{"formula": "SmP3O9", "sg": "C2221", "xc": "the study of doping limits (r2SCAN, against HSE06's band edges)", "lowest Fermi level attainable by p-type doping, referenced to the VBM [eV]": 0.96}
{"formula": "KMg5Sn2", "sg": "#166", "xc": "r²SCAN", "formation energy [eV per atom]": -0.2}
{"formula": "Sr3Ir2O9", "sg": "#167", "xc": "HSE", "average volume per atom [Å^3/atom]": 13}
{"formula": "Ag2Ta4O11", "sg": "#167", "case": "(11-20) facet", "xc": "HSE06, as a correction to r2SCAN", "HSE06 electron affinity [eV]": 3.86, "ionisation energy calculated with HSE06 [eV]": 8.01}
{"formula": "zinc-blende ZnSe", "sg": "F-43m", "xc": "HSE", "theoretical minimum direct energy gap [eV]": 2.48, "experiment": "band gap 2.7 eV (p-type)"}
{"formula": "Y5Zr3N8", "sg": "#166", "case": "P(i) defect", "xc": "r²SCAN", "Δμ_tot of the cell upon incorporation of a single P atom [μ_B]": 0.00}
{"formula": "Ca2BeAsP", "sg": "Cmc21", "xc": "r2SCAN+rVV10", "bulk modulus B_0 [GPa]": 51}
{"formula": "Sc6Rh2Al", "sg": "#71", "case": "(101) facet", "xc": "r²SCAN", "surface energy σ [J/m^2]": 1.5}
{"formula": "ordered LiIn0.5Al0.5Te2", "sg": "#5", "xc": "r2SCAN+rVV10", "average volume per atom [Å^3/atom]": 31}
{"formula": "ordered Hf0.5Zr0.5", "sg": "#187", "case": "(10-10) facet", "xc": "r²SCAN", "surface energy σ [J/m^2]": 1.9}
{"formula": "Nb6OsPd", "sg": "#200", "case": "(110) facet", "xc": "r²SCAN", "work function φ [eV]": 3.9}
{"formula": "Zn2SnGeAs4", "sg": "I-4", "xc": "HSE", "theoretical minimum direct energy gap [eV]": 0.88, "theoretical SOC-corrected band gap [eV]": 0.76}
{"formula": "ordered AgInSe1.5S0.5", "sg": "#5", "xc": "DD-RSH-CAM with spin-orbit coupling", "theoretical difference between the lowest direct and fundamental band gaps (E_dir − E_g) in DD-RSH-CAM [eV]": 0.00}
{"formula": "LiGeSbSe3", "sg": "#4", "xc": "r2SCAN+rVV10", "bulk modulus B_0 [GPa]": 27}
{"formula": "MoAl31Bi16Sb16", "sg": "#5", "xc": "r2SCAN+rVV10", "elastic shear modulus [GPa]": 26, "Young modulus [GPa]": 66}
{"formula": "SrSm2Mo4O16", "sg": "#15", "case": "(001) facet", "xc": "r²SCAN", "remark": "4f levels left out", "electron affinity at the semilocal level [eV]": 3.01, "semilocal ionization energy [eV]": 6.85}
{"formula": "InSbSe3", "sg": "Pnma", "xc": "r2SCAN+rVV10", "average volume per atom [Å^3/atom]": 27}
{"formula": "Cu2CdGeSeS3", "sg": "Cm", "xc": "r²SCAN", "crystal density [g/cm3]": 4.92, "E_hull (compound itself excluded from the hull) [meV atom⁻¹]": 14, "cohesive energy E_c [eV per atom]": 3.51}
{"formula": "Ba3ZnGe2", "sg": "#14", "xc": "r2SCAN+rVV10", "elastic shear modulus [GPa]": 9, "Young modulus [GPa]": 24}
{"formula": "hardystonite (Ca2ZnSi2O7)", "xc": "r²SCAN", "crystal density [g/cm3]": 3.42, "E_hull (compound itself excluded from the hull) [meV atom⁻¹]": 8, "cohesive energy E_c [eV per atom]": 5.88, "experiment": "density 3.4 g/cm³ (hardystonite, natural mineral, from specific gravity)"}
{"formula": "Ba3Ir2Zn7", "sg": "#139", "xc": "r²SCAN", "formation energy [eV per atom]": -0.3}
{"formula": "Mo3FeB3", "sg": "#63", "xc": "r²SCAN", "formation energy [eV per atom]": -0.4}
{"formula": "YTaN2", "sg": "#62", "case": "single selenium impurity atom", "xc": "r²SCAN", "ΔH_sol(Se on N site) [eV]": 1.10, "solution energy of Se on the N site at saturation [eV]": 3.77, "misfit volume of substitutional selenium on the nitrogen sublattice [Å3]": 15.2}
{"formula": "Nb3Mo2Ru", "sg": "#65", "xc": "r²SCAN", "average volume per atom [Å^3/atom]": 16}
{"formula": "Ba8V7O22", "sg": "#12", "xc": "r2SCAN+U+rVV10", "remark": "the magnetic order is undecided", "total magnetic moment per atom [μB/atom]": 0.2}
{"formula": "BaTi4O9", "sg": "#59", "case": "Se(i) defect", "xc": "r2SCAN, against HSE06's band edges", "donor ionization energy [eV]": 1.65, "acceptor level position above E_v [eV]": 2.96, "deepest defect transition level, from the nearer of the VBM and CBM [eV]": 2.13}
{"formula": "Sr17Cu18AuP18", "sg": "C2", "case": "(310) surface", "xc": "r²SCAN", "surface energy σ [J/m^2]": 0.9}
{"formula": "niningerite (MgS)", "case": "V(Mg)^× defect", "xc": "r²SCAN", "net magnetic moment of the vacancy supercell relative to the pristine supercell [μ_B]": 0.00}
{"formula": "CsBaNbSe4", "sg": "#11", "xc": "r2SCAN+rVV10", "total magnetic moment per atom [μB/atom]": 0.0}
{"formula": "ZnAlSbTe", "sg": "#25", "case": "(112) facet", "xc": "r2SCAN+rVV10", "surface energy σ [J/m^2]": 0.6}
{"formula": "Ca2Pt2Zn", "sg": "Immm", "xc": "r2SCAN+rVV10", "bulk modulus B_0 [GPa]": 91}
{"formula": "SnSb2Te3", "sg": "#156", "xc": "r2SCAN+rVV10", "crystal density [g/cm3]": 6.42, "E_hull (compound itself excluded from the hull) [meV atom⁻¹]": 5, "cohesive energy E_c [eV per atom]": 2.92, "electronic DOS g(E_F) [per eV per atom]": 0.02}